DFT results

Neutral antisite S on the Se sublattice (site 3 of 4) in Sn$_2$PtS$_2$Se$_4$ (P3m1) (63-atom cell) was studied in r2SCAN+rVV10, where its mean outward shift of the defect site's first shell of neighbours equals -0.024 Å and its largest shift of a host atom equals 0.036 Å. The (100) surface of LaCuZnGa$_2$ (I$\bar{4}$m2) (4.3 Å film) was studied in DFT (PBEsol), where its surface energy equals 1.34 J/m2. Within r2SCAN meta-GGA, Pb3Sn2S3Se2 (I4mm) is found to have a mean electron effective mass of 0.56 m_e. The (101) surface of CaBi$_2$F$_8$ (I4/mmm) (10.0 Å film) was studied in GW (G₀W₀@r2SCAN), where its calculated band gap equals 7.58 eV. A neutral Cu vacancy in BaCuBiTe3 (P-1) (36-atom cell, from the pure elements) was studied in HSE06 hybrid DFT (remark: doubtful: it includes the strain energy of another functional's geometry), where its formation energy equals 0.98 eV. Within PBEsol+D3, NaMg2InSe4 (I-42m) is found to have a mean electron effective mass of 0.20 m_e. Within DFT (PBEsol), Pt substituting for Pd in CaMgPd2Si2 (P-3m1) (1 in 18) is found to have a density of states within about 0.4 eV of the Fermi level of 0.413 states/eV per atom. Within optB86b-vdW, a nanosheet of BiTe$_2$ (C2/m) (1 layer) is found to have an electron affinity of 4.32 eV.